Calculated properties

Sn3GeSi2N8 (Pm), neutral Si vacancy (site 1 of 2), 28-atom cell
functional: PBEsol
mean radial shift ⟨Δr⟩ of the defect's first neighbours (negative if inward): 0.288 Å
largest displacement magnitude among host-lattice atoms: 0.596 Å

aluminum chloride (C2/m), freestanding sheet, 1-layer-thick film
functional: PBE+D3(BJ)
mean nearest-neighbour (NN) spacing: 2.334 Å
height difference Δz between the highest and lowest atoms: 2.671 Å
unit-cell edge length a: 5.950 Å

trigonal MoSSe$_{3}$W (P3m1, trigonal), neutral V$_\text{Se}$ (site 1 of 3), 24-atom cell, from the pure elements
functional: revPBE
remark: doubtful: it includes the strain energy of another functional's geometry
E$_{f}$: 2.28 eV

trigonal Al$_{2}$Ga$_{6}$Se$_{7}$Te (P3m1, trigonal), Si$_\text{Al}$ (site 2 of 2), 25% Si
functional: LDA
remark: doubtful
net spin magnetic moment per cell: 0.001 μB
maximum site-projected spin moment: 0.000 μB

GaAlP2 (P-4m2), (100) surface, 9.7 Å film
functional: PET-OMat-S (machine-learned potential)
surface energy σ: 0.82 J/m²

CeIr2P2 (P4/nmm), (100) surface, 8.2 Å film
functional: PET-OMat-S (machine-learned potential)
surface energy σ: 1.13 J/m²

pyrite-type AuSb$_{2}$
functional: LDA
density of states within about 0.4 eV of the Fermi energy: 0.422 states/eV per atom

cubic NaSn$_{3}$ (Pm-3m, cubic)
functional: PBEsol
volume: 25.6 Å3/atom

wurtzite CdO, (10-10) slab, 9.3 Å film
functional: PBE
remark: doubtful: it includes the strain energy of another functional's geometry
surface energy σ: 0.91 J/m²
observed: CdO (Fm-3m): mean surface energy 0.5 J/m² (rough surface enthalpy from heat of dissolution of powder, heat of solution calorimetry)

cubic F$_{6}$Rb$_{2}$Si (Fm-3m, cubic), (110) slab, 9.1 Å film
functional: r2SCAN
mean nearest-neighbour (NN) spacing: 1.968 Å
film thickness (nucleus to nucleus): 8.207 Å
shortest interatomic distance: 1.680 Å

orthorhombic Ge$_{2}$NiRu (Pmn2$_{1}$, orthorhombic), (010) slab, 16.8 Å film
functional: r2SCAN
electron work function: 4.50 eV

tetragonal Fe$_{2}$MnO$_{4}$ (I4$_{1}$/amd, tetragonal), Sn$_\text{Fe}$, 1 in 8
functional: r2SCAN
computed HOMO-LUMO gap: 0.000 eV

hexagonal AuMg$_{3}$ (P6$_{3}$/mmc, hexagonal), (0001) slab, 4.3 Å film
functional: LDA+SOC
electron work function: 3.13 eV

rhombohedral BiSSbTe$_{2}$ (R3m, rhombohedral), 2D form, 2 layers
functional: MS2
remark: doubtful
ionization potential (IP): 6.01 eV

tetragonal Ni$_{2}$Se$_{2}$Tl (I4/mmm, tetragonal), (101) slab, 11.0 Å film
functional: MACE-MPA-0 (machine-learned potential)
surface energy σ: 0.22 J/m²

SrCaSi (Pnma), (010) surface, 7.3 Å film
functional: PBEsol
E$_{vac}$ − E$_{CBM}$: 2.92 eV